According to r2SCAN+rVV10, a C atom occupying a Se lattice site in Ge$_4$Se$_3$S (space group P$\bar{1}$, triclinic) (ordered compound, not a random alloy, Wyckoff site 2i, 3 × Ge at d$_{avg}$ = 2.57 Å) has a carbon Bader net charge at a total defect charge of 0 of -1.31 e, a carbon Bader net charge at a total defect charge of -1 of -1.46 e and a carbon Bader net charge at a total defect charge of -2 of -1.52 e.
According to r²SCAN, complex of one Sc atom on an Si site and one Si vacancy in scandium monosilicide (space group Cmcm, orthorhombic) (remark: this method missed its lab check on diffusion in compounds; uses lower magnetic states in which it wasn't relaxed) has a migration energy along a of 3.31 eV, an activation energy for diffusion along a (formation + migration), stoichiometric crystal at 300 °C of 8.32 eV, a migration barrier along b of 3.78 eV, an activation energy for diffusion along b (formation + migration), stoichiometric crystal at 300 °C of 8.79 eV, an E$_m$ along c of 1.95 eV and an activation energy for diffusion along c (formation + migration), stoichiometric crystal at 300 °C of 6.97 eV.
At the GGA-PBEsol level, Mg interstitial migration in β-silicon carbide (path: the lowest for long-range travel, charge +2) (remark: not checked against measurements) shows a lowest eigenvalue of the saddle-point elastic dipole tensor relative to the orientation-averaged ground state (positive for lattice expansion) of -10.7 eV, a second-largest eigenvalue of the migration dipole tensor P$_{sad}$ − ⟨P$_{gs}$⟩, ground state averaged over its orientations, positive sign for dilation of 8.5 eV and a max. principal value of the migration dipole tensor, transition state minus orientational average of the ground state (> 0 for expansion) of 8.5 eV.
At the r2SCAN+rVV10 level, an unsupported (011) nanosheet comprising 8 cationic layers of orthorhombic Pca21-HfO$_2$ (P along c, 1 Cl⁻ added to the P+ surface and 1 H⁺ to the P− surface per 37 Å²) (remark: not checked against measurements) shows an interlayer separation Δz between cation planes 1 and 2 (plane 1 at the positive polar surface) of 1.394 Å, an interlayer separation Δz between cation planes 2 and 3 (plane 1 at the positive polar surface) of 1.962 Å, an interlayer separation Δz between cation planes 3 and 4 (plane 1 at the positive polar surface) of 1.722 Å, an interlayer separation Δz between cation planes 4 and 5 (plane 1 at the positive polar surface) of 1.820 Å, an interlayer separation Δz between cation planes 5 and 6 (plane 1 at the positive polar surface) of 1.738 Å and an interlayer separation Δz between cation planes 6 and 7 (plane 1 at the positive polar surface) of 1.861 Å.
According to GGA-PBEsol, layered hexagonal (held flat) Ga0.75Sc0.25N with In on 16.7% of the cation sites (stress-free, one quasi-random Ga28Sc12In8N48 cell) (remark: not checked against measurements) has a total energy difference with respect to the wurtzite phase of 227.5 meV per formula unit.
According to r2SCAN+rVV10, wurtzite GaN with La on 8.33% of the cation sites ((0001) film at -2% biaxial strain, one quasi-random Ga44La4N48 cell) has a volumetric mass density of 6.371 g cm⁻³, an effective polar phonon frequency (⊥ c) of 522 cm-1 and a c-axis effective polar phonon wavenumber of 495 cm-1.
At the r2SCAN+rVV10 on r2SCAN geometries level, one impact of a neutral 25 eV Ar atom on (100)-oriented Si slab with a 2×1 reconstruction and every dimer atom singly terminated by H (incident along the normal, on a line that passes 1.92 Å from Si 1.2 Å below the top and 0.14 Å from Si 2.5 Å below the top, slab at 0 K, at the moment of the greatest force on the projectile) (remark: not checked against measurements; one trajectory, not a mean) shows an E$_{pot}$ − E$_{pot}$(slab at rest, projectile at ∞) of 13.59 eV.
According to B3LYP-D4/C-PCM, the second transition state in the aqueous cleavage of the Si-N bond of SiF3-NHSiH3 (a cluster model of silicon nitride) by HF with acetic acid (3 further explicit waters, etchant at 1 mol/L, its parts already together, associative path; at this point: 2 H transfers) has a Si–N(leaving group) distance of 1.773 Å and an absolute value of the imaginary frequency of 916 cm-1.
At the r2SCAN+rVV10 level, a surface O atom (bonded to 3 Al; 0.1 Å below the surface's top heavy atom; one of 21 alike) of bare, unpassivated (0001) surface of the α polymorph of Al$_2$O$_3$ shows an O-Al bond length (min) of 1.69 Å and a max. O-Al bond distance of 1.89 Å.
At the B2GP-PLYP-D3(BJ)//ωB97X-D3(BJ) level, the gas-phase ion-pair formation e⁻ + phenol → Ph⁺ + OH⁻ + e⁻ (remark: not checked against measurements) shows a thermodynamic threshold (T = 0 K) of 11.13 eV.
According to DD-PBE0 on r2SCAN geometries, an additional molybdenum atom in the amorphous Ga$_2$O$_3$ matrix (in charge state +4, E$_F$ = (E$_{VBM}$ + E$_{CBM}$)/2, averaged over the most favourable site per cell) (remark: not checked against measurements; a learned potential made the glass) has a solution energy referenced to the isolated Mo atom of -8.50 eV.
At the transition-state theory on HSE06-D3(BJ)//r2SCAN+rVV10 level, the etch step (*N)2(*NH)Si(OCH3) + HF(g) + H2O(g) → (*N)2SiF(OCH3)···*NH2 + H2O(g) (HF adding across the Si-N back bond (to *NH), with H2O as the proton's relay) on NH$_2$/NH-terminated β-Si$_3$N$_4$(0001) (6.0 NH$_2$/nm², 6.0 NH/nm²) (simulation box with 1.50 nm² in-plane area) (remark: r2SCAN+rVV10 missed its lab check on barriers; the products lie above the transition state) shows a log₁₀[k(25 °C)/s⁻¹] for reaction from the adsorbed complex of -9.1, a log₁₀[k(250 °C)/s⁻¹] for reaction from the adsorbed complex of -0.1 and a log₁₀[k(600 °C)/s⁻¹] for reaction from the adsorbed complex of 4.8.
At the CCSD(T)//ωB97X-D3(BJ) level, gaseous Rh(CO)(CNMe) (name: carbonyl(methyl isocyanide)rhodium) (remark: not checked against measurements; a ground state's spin is unsure) shows an ionization energy (adiabatic) of 6.87 eV.
According to B2GP-PLYP-D3(BJ)//ωB97X-D3(BJ), gaseous NiCl2(py) (name: dichloro(pyridine)nickel) (remark: not checked against measurements; an electronic state is unsure) has a vertical IP of 10.10 eV.
At the RPBE ΔSCF on r2SCAN+rVV10 geometries level, a Cl atom (in Cl3Ta; bonded to Ta, and to Mo of the surface) of reacted TaCl5 (split into Cl3Ta (on Mo) and 2 × Cl (on Mo)) on bare Mo(110) surface (at a coverage of 0.89/nm²) (remark: its lab check passed, but had no case like this; other products may be lower) shows a Cl 2p3/2 core-electron binding energy (CEBE) from E$_F$ on a scale anchored to one measured line of 199.36 eV.
At the r2SCAN-D4//ωB97X-D3(BJ) level, the electron-induced heterolytic cleavage RuF3Cl → RuF2Cl⁺ + F⁻ in the gas phase (remark: not checked against measurements; a ground state's spin is unsure) shows a thermodynamic threshold (T = 0 K) of 10.25 eV.